First-principles data

the reaction CuCl* → Cu* + Cl* on Al-terminated θ-CuAl2(001) precovered with 2.7 Al per nm² (1.46 nm² cell) was studied in rev-vdW-DF2 (remark: this method missed its lab check on clean surfaces' barriers; the surface itself rearranges; an adsorbed state may be short-lived; the saddle has no imaginary mode on a rigid slab), where its activation energy from the adsorbed reactant equals 0.06 eV.
Intact adsorbed MeOH on bare Si0.5Ge0.5(100), with buckled dimers (p(2×2)) (coverage 0.82 per nm²) was studied in r²SCAN on r²SCAN+rVV10 geometries (remark: one random arrangement of the alloy), where its vacuum level (VL) shift due to the adsorbate, referenced to the adsorbate-free surface equals -0.61 eV.
A Ga atom (neighbours O at 1.81, 1.82 and 1.84 Å; H at 1.72 Å; nearest metal Zn at 2.94 Å; 1.72 Å from the defect) at an O vacancy holding one H (charge +1; as H on metal; the missing O was bonded to 1 In and 2 Ga; nearest metals Ga at 1.9 Å, Ga at 1.9 Å, In at 2.7 Å, Zn at 3.4 Å and In at 3.5 Å) in amorphous In-Ga-Zn oxide (In:Ga:Zn = 1:3:2) was studied in r²SCAN ΔSCF (remark: not checked against measurements; a learned potential made the glass; without the cell's charged background, about 0.2 eV higher per unit of positive charge), where its Ga 2p core-level binding energy shift relative to the Ga average in the defect-free film equals 0.49 eV.
Within HSE06 on r²SCAN geometries, a Zn atom (neighbours O at 1.89, 1.93, 1.95 and 2.08 Å; nearest metal Zn at 3.10 Å; 2.47 Å from the defect) at interstitial H (charge +1; as a hydroxyl; nearest metals Zn at 2.5 Å, Zn at 2.6 Å, Ga at 2.7 Å, In at 2.7 Å and In at 2.9 Å) in amorphous 2:2:1 indium-gallium-zinc oxide (remark: such values missed their lab check; a learned potential made the glass) is found to have a ⁶⁷Zn NQCC (C_Q) of -23.1 MHz and an EFG tensor asymmetry of 0.81.
gaseous La(SiH3)3 (name: tris(silyl)lanthanum) was studied in ωB97X-D3(BJ), where its minimum center–ligand bond length r(La–Si) equals 2.850 Å, its longest La–Si distance from the central atom to a ligand equals 2.987 Å, its smallest angle between two La–Si bonds at the same La atom equals 117 degrees and its widest angle at lanthanum between two La–Si bonds equals 119 degrees.
Within optB88-vdW//r²SCAN+rVV10, MoO2Cl2 adsorbed on a full inhibitor layer of butanethiol (bound by BuSH → C4H9S* + ½ H2; 5.4 per nm²), less one molecule per cell, on bare Pt(111) (1.67 nm² cell) (remark: not checked against measurements; it binds more strongly between the inhibitors; the adsorbed precursor is ionized, so this holds only at about one per cell) is found to have a molecular E_ads, negative for exothermic adsorption of -1.28 eV.
Within HSE, O vacancy close to the Si(001)/Al2O3 interface (within the amorphous Al2O3 layer, 4.3 Å from its boundary with the upper (001) face of Si (interface 1), bonded neighbors of the site: 3 Al) (remark: one site in one model; this method missed its lab check) is found to have a one third of the trace of the 27Al hyperfine tensor A, atom with the most spin, charge state +1 of 647.7 MHz.
Within HISS, near-interface V_N, Si3N4 on the polar faces of Al0.25Ga0.75N (3.4 Å into the amorphous Si3N4 from interface 1, the metal face, (0001), of Al0.25Ga0.75N against Si3N4, at a site bonded to 3 Si) (remark: one site in one model; includes a wider rearrangement of the stack; the same calculation in HSE06 missed its lab check) is found to have an effective correlation energy U (negative for negative-U behavior), charge state 0 of 0.30 eV.
the reaction SnF(OH)(g) + e⁻ → Sn(OH)(g) + F⁻(g) was studied in CCSD(T)//ωB97X-D3(BJ) (remark: not checked against measurements), where its thermochemical threshold at 0 K equals 2.00 eV.
Within scalar-relativistic Hartree-Fock, the O–Ba pair (neutral atoms, isolated) (head-on impact, CM-frame energies, lowest electronic state obtained) (remark: not checked against measurements) is found to have a minimum approach distance at an energy of 1000 eV of 0.4783 Å and a minimum approach distance at an energy of 3000 eV of 0.3123 Å.
O incorporated on the N sublattice neighboring B incorporated on the Si sublattice in β-Si3N4 (charge -1, spin 1/2, on the N site with 3 Si at a mean 1.74 Å, about C1 symmetry, nucleus: Si with 4 N at 1.70 to 1.76 Å, 3.1 Å from the atom with the most spin) was studied in r²SCAN on HSE06 geometries (remark: this charge is never the stable one; the isotropic part lacks core polarization), where its A_iso(²⁹Si) equals -140 MHz and its ²⁹Si anisotropic HFCC A_aniso (A∥ = A_iso + 2A_aniso) equals -5.71 MHz.
Within transition-state theory on CCSD(T)//PBE0-D3(BJ), the gas-phase reaction AlH2(NiPr2) → AlH3 + iPrN=CMe2 (remark: not checked against measurements; the saddle lies below the separated products) is found to have a log10[k∞(200 °C)/s⁻¹] of -1.7, a log10[k∞(300 °C)/s⁻¹] of 0.9 and a log10[k∞(400 °C)/s⁻¹] of 2.8.
Within r²SCAN, an O atom (bonded to 3 In; 3.69 Å from the defect) at interstitial H (charge -1; as a hydroxyl; nearest metals Zn at 2.5 Å, In at 2.6 Å, Ga at 2.6 Å, Zn at 2.6 Å and Zn at 2.7 Å) in amorphous 2:1:2 indium-gallium-zinc oxide (remark: such values missed their lab check; a learned potential made the glass; it may ionize in a larger cell; metals trap two of the electrons, and in HSE06 such forms are almost never as stable as charge +1) is found to have a ¹⁷O quadrupolar coupling constant C_Q of 6.25 MHz and an EFG tensor asymmetry of 0.06.
Within PBEsol ΔSCF on r²SCAN+rVV10 geometries, a surface O atom (bonded to 2 Si; 2.9 Å below the surface's top heavy atom; one of 8 alike) of low-cristobalite SiO2(101) with surface chlorine at an areal density of 4.9 nm⁻² (remark: its lab check passed, but had no case like this) is found to have an O 1s core ionization energy (vacuum-level reference, calibrated using one measured peak) of 538.40 eV.
Within rev-vdW-DF2, an adlayer of atomic Br on N/Ti-terminated TiN(100) (1.07 nm² cell) is found to have a work function of the adsorbate-covered surface at 7.5 per nm² of 5.96 eV, an adsorbate Bader charge, averaged over the adlayer, at 7.5 adsorbates/nm² of -0.44 e, a work function of the adsorbate-covered surface at 8.4 per nm² of 5.92 eV, an adsorbate Bader charge, averaged over the adlayer, at 8.4 adsorbates/nm² of -0.43 e, a work function of the adsorbate-covered surface at 9.3 per nm² of 5.82 eV and an adsorbate Bader charge, averaged over the adlayer, at 9.3 adsorbates/nm² of -0.38 e.
Within optB88-vdW//rev-vdW-DF2, Pt(CH3)2(CO)2* decomposition to Pt(CH3)2(CO)* + CO* on an Si-terminated PtSi(011) slab with axes labelled so that b < a < c (remark: the same calculation in rev-vdW-DF2 missed its lab check; it probably has a faster way to split) is found to have an activation energy from the adsorbed reactant of 0.61 eV and a transition-state energy relative to the gas-phase reactant of -0.83 eV.
Within HISS + transition-state theory with r²SCAN prefactors, O-vacancy defect in low-density a-InGaZnO4 (4.75 g cm⁻³) (168-atom cell, configuration 6) (remark: a learned potential made the glass; not checked against measurements) is found to have a log10 of the defect diffusion coefficient in cm²/s at 100 °C, with the Fermi level at the CBM and trapping at charge 0 of -36.6, a log10 of the defect diffusion coefficient in cm²/s at 200 °C, with the Fermi level at the CBM and trapping at charge 0 of -29.0, a log10 of the defect diffusion coefficient in cm²/s at 300 °C, with the Fermi level at the CBM and trapping at charge 0 of -24.1 and a log10 of the defect diffusion coefficient in cm²/s at 400 °C, with the Fermi level at the CBM and trapping at charge 0 of -20.6.
Within r²SCAN with HSE06 band edges, Li incorporated on the Ti sublattice in anatase TiO2 (remark: the host's gap is unsure; the carriers probably lie mostly on the host's atoms) is found to have a (+2/+1) charge transition level above the VBM of 0.75 eV, a (+2/+1) charge transition level below the CBM of 2.88 eV, a (+1/0) charge transition level above the VBM of 1.16 eV and a (+1/0) charge transition level below the CBM of 2.48 eV.
SiCl4 precursor or reactant on an unpassivated monoclinic ZrO2(-111) surface (coverage 0.75 per nm², reacted: split into SiCl3 (on O and Zr) and Cl (on Zr), 1 Si-Cl bond opened) was studied in ωB97M-V//r²SCAN+rVV10 (remark: not checked against measurements; other products may be lower), where its E_ads for reactive adsorption from the gas phase (negative if exothermic) equals -3.13 eV.
the Sb(CF3)⁻ + CF3⁺ ion-pair channel of gas-phase Sb(CF3)2 under electron impact was studied in r²SCAN-D4//ωB97X-D3(BJ) (remark: not checked against measurements), where its thermochemical threshold at 0 K equals 9.38 eV.
La+Ta co-substituted ZrO2 with the tetragonal P42/nmc structure (cation-site fractions: 6.25% La, 6.25% Ta) (in-plane lattice fixed to the polar phase's (001) plane at 0% biaxial strain, most stable orientation of this phase, one Zr28La2Ta2O64 special quasirandom structure) was studied in GGA-PBEsol (remark: not checked against measurements), where its ⟨ε_∞⟩ equals 5.53.
the transition state for diffusion of O into the Al-terminated Al3Ta(110) surface (the most weakly bound atom of an adsorbed layer of 10.0 O atoms/nm² (7 per cell), with the others left on the surface, between its most stable site up to 2.15 Å deep and that 2.15 to 5 Å deep) was studied in rev-vdW-DF2, where its O vibrational frequency (lower of two transverse modes, frozen lattice) equals 545 cm-1 and its higher of the two O vibrational frequencies perpendicular to the path (host atoms fixed) equals 589 cm-1.
gaseous TeI3 (name: tellurium triiodide) was studied in PBE0-D3(BJ)//ωB97X-D3(BJ) (remark: not checked against measurements), where its VIE equals 7.92 eV, its adiabatic ionization energy equals 7.34 eV and its EA_ad equals 3.65 eV.
Within LAK ΔSCF on r²SCAN geometries, a W atom (bonded to 1 O at 2.17 Å and 10 W at 2.68 to 3.21 Å; bonded to the added O; 4.4 Å into the electrode from the electrode's outer plane) at interstitial O (3.5 Å into the electrode from the electrode's outer plane) in a stack of monoclinic-phase HfO2(010) capacitor with W(110) electrodes and 5.6 excess O atoms per nm² (remark: atoms' shifts narrowly missed their lab check; one small model of the interface) is found to have a W 4f binding energy shift with respect to the same atom without the defect of 0.30 eV.